Task: estimate the MACE-MPA-0 (machine-learned potential) result for elemental silicon in Ia3̄, No. 206 (remark: without LO-TO splitting).
Answer: maximum zone-center phonon frequency (no LO-TO splitting) 314 1/cm
Experimentally, Si (Fd-3m) has a highest zone-centre phonon of 520 cm⁻¹ (Raman scattering).

Q: What does LDA give for In₂Ca₂S₅ in P3̄m1, No. 164 (remark: without LO-TO splitting)?
A: The maximum zone-center phonon frequency (no LO-TO splitting) is 417 1/cm.

Task: estimate the sX-LDA result for BiNiHf in F4̄3m, No. 216.
Answer: electronic density of states near the Fermi level (within about 0.2 eV) 0.459 states/eV per atom and avg. Fermi velocity v_F 6.238 10⁵ m/s

Q: What does PBEsol give for Ga₂Ti₃HfN₂ in P3m1, No. 156?
A: The formation enthalpy is -1.29 eV atom⁻¹.

Q: What does WC give for Au₃V₂Nb₂ in P3m1, No. 156 (remark: not the ground state)?
A: The electronic density of states near the Fermi level (within about 0.4 eV) is 1.117 states/eV per atom, the spin polarization P close to the Fermi level is 6.66 % and the largest local magnetic moment (spin contribution) is 1.674 μ_B.

Task: estimate the PBEsol result for ZnHgMgS₃ in Pmm2, No. 25.
Answer: shear sound speed (polycrystalline) 2.089 km s⁻¹ and θ_D from elastic constants 248.8 K

Q: What does AK13 give for TlKO₂ in P6₃/mmc, No. 194 (constrained to the KInO₂ lattice)?
A: The mean electronic dielectric constant ε_∞ is 4.067 and the n_avg (long-wavelength limit, mean over directions) is 2.017.

Task: estimate the r²SCAN result for In5BAs2Sb4 in P3m1.
Answer: formation enthalpy 0.03 eV atom⁻¹

Task: estimate the LAK result for CuWTi in P4/nmm, No. 129 ((110)-plane biaxial strain: +2.4%).
Answer: computed band gap E_g 0.00 eV

Q: What does HISS give for Cs2Pd3Se4 in Fmmm?
A: The computed smallest valence-to-conduction band gap at the same k-point is 2.591 eV.

Q: What does HSE06 give for AlScYN₃ in P3m1, No. 156?
A: The computed smallest valence-to-conduction band gap at the same k-point is 2.531 eV.

Q: What does TASK give for AlPd₂Hf in P4/mmm, No. 123?
A: The electronic density of states near the Fermi level (within about 0.4 eV) is 0.576 states/eV per atom.

Task: estimate the RPA@PBEsol result for FeIrRhGe in F-43m (remark: doubtful: it includes the strain energy of another functional's geometry).
Answer: formation enthalpy -0.24 eV atom⁻¹

Q: What does LDA+U give for TiMg₆O₈ in Fm3̄m, No. 225 (remark: doubtful)?
A: The average electron effective mass is 2.93 m₀.

Task: estimate the SevenNet-l3i5 (machine-learned potential) result for SnIn₂Al₂O₈ in C2/m, No. 12.
Answer: volume 13.2 Å^3/atom

Q: What does Stillinger-Weber (force field) give for Zn₂HgCdTeSe₃ in Cm, No. 8?
A: The G_VRH is 26.62 GPa, the aggregate Young's modulus Y (VRH) is 69.52 GPa, the maximum zone-centre vibrational frequency of the computational cell is 304.4 1/cm, the CdHgZn₂Se₄–CdHgZn₂Te₄ mixing energy (P4̄2m endmembers as reference) is 12.42 meV/atom, the ν (Hill average) is 0.306 and the polycrystalline longitudinal sound velocity is 3.889 km s⁻¹.

Task: estimate the r2SCAN+rVV10 result for MoSeTe in P-3m1 (remark: without LO-TO splitting).
Answer: maximum zone-center phonon frequency (no LO-TO splitting) 295 1/cm

Q: What does r2SCAN+D3(BJ) give for Al₃GaB₂P₆ in P3m1, No. 156 (remark: doubtful)?
A: The average electron effective mass is 0.28 m₀.

Q: What does r²SCAN give for BaHfBi2 in R-3m?
A: The volume is 34.3 Å^3/atom.

Task: estimate the r²SCAN result for RhIrZrMg in F4̄3m, No. 216.
Answer: volume 16.2 Å^3/atom

Task: estimate the r²SCAN result for LuAsS₂ in Cm, No. 8.
Answer: volume 26.1 Å^3/atom

Q: What does PBEsol give for In₂CaP₂ in R3̄m, No. 166 (constrained to the SrIn₂P₂ lattice)?
A: The computed band gap E_g is 0.23 eV.

Q: What does HSEsol+SOC give for AlHfS in P4/nmm, No. 129 (constrained to the HfGaS lattice)?
A: The electronic density of states near the Fermi level (within about 0.2 eV) is 0.202 states/eV per atom.

Task: estimate the r²SCAN result for ZrWTi2Si4 in Pm.
Answer: volume 15.2 Å^3/atom

Task: estimate the optB86b-vdW result for RhTi₄ in R3̄m, No. 166.
Answer: electronic density of states near the Fermi level (within about 0.2 eV) 1.121 states/eV per atom

Task: estimate the LDA result for AuPt₄ in R3̄m, No. 166.
Answer: volume 15.2 Å^3/atom

Q: What does LAK give for W₃Ta in P4/mmm, No. 123?
A: The volume is 16.9 Å^3/atom.

Task: estimate the PBEsol result for InSH in P6̄m2, No. 187.
Answer: computed band gap E_g 0.00 eV

Q: What does vdW-DF-C09 give for CaLaMg4 in Immm?
A: The electronic density of states near the Fermi level (within about 0.2 eV) is 0.919 states/eV per atom.

Q: What does r2SCAN+SOC give for GaPt₂Sc in I4/mmm, No. 139?
A: The volume is 15.8 Å^3/atom.

Q: What does SCAN+rVV10 give for Al₄S₂Te₃Se in P1, No. 1?
A: The Al₂SSe₂–Al₂STe₂ mixing energy (Imm2 endmembers as reference) is 10.32 meV/atom.

Task: estimate the HSE06 result for Al₄Rh₃Cu in Pmmm, No. 47.
Answer: θ_D from elastic constants 421.6 K